Computed values

At the r2SCAN+rVV10 level, ZnC<sub>4</sub>O<sub>4</sub>·2H<sub>2</sub>O (space group C2/c) shows a net magnetic moment μ of 0.0 μB/atom. At the r²SCAN level, rock salt scandium monocarbide shows a net magnetic moment μ of 0.0 μB/atom. At the r²SCAN level, ZnIn<sub>2</sub>SnO<sub>6</sub> (space group Ibca) shows a net magnetic moment μ of 0.0 μB/atom. At the r2SCAN+rVV10 level, Y<sub>3</sub>Zr<sub>2</sub>N<sub>4</sub> (space group P-3m1) shows a net magnetic moment μ of 0.0 μB/atom. At the r²SCAN level, ZnWO4 (space group P2/c) shows a net magnetic moment μ of 0.0 μB/atom. According to r²SCAN, Sc<sub>6</sub>Sn<sub>2</sub>O (space group Fm-3m) has a net magnetic moment μ of 0.5 μB/atom. According to r²SCAN, NaNiSbO<sub>4</sub> (space group Imma) has a net magnetic moment μ of 0.0 μB/atom. According to r²SCAN, Mn<sub>4</sub>Fe<sub>3</sub>Al (space group Immm) has a net magnetic moment μ of 0.0 μB/atom. At the r²SCAN level, BeZnGe2As4 (space group I-42m) shows a net magnetic moment μ of 0.0 μB/atom. According to r²SCAN, K2HfO3 (space group P63/mcm) has a net magnetic moment μ of 0.0 μB/atom. At the r2SCAN+rVV10 level, NbRhSb (space group Pnma) shows a net magnetic moment μ of 0.0 μB/atom. According to r²SCAN, zinc blende ZnSe (space group F-43m) has a net magnetic moment μ of 0.0 μB/atom. At the r²SCAN level, B20 TcSi shows a net magnetic moment μ of 0.0 μB/atom. At the r²SCAN level, CuCdGaS<sub>3</sub> (space group C222<sub>1</sub>) shows a net magnetic moment μ of 0.0 μB/atom. At the r²SCAN level, nickelphosphide (trinickel phosphide) shows a net magnetic moment μ of 0.0 μB/atom. According to r²SCAN, Hf<sub>2</sub>C (space group P4<sub>2</sub>/mnm) has a net magnetic moment μ of 0.0 μB/atom.